Computed values

compound; space group; case; method; computed min. direct gap [eV]
FrK2NbO4; I-42m, No. 121; (100) facet, d_slab = 6.5 Å; HISS; 4.999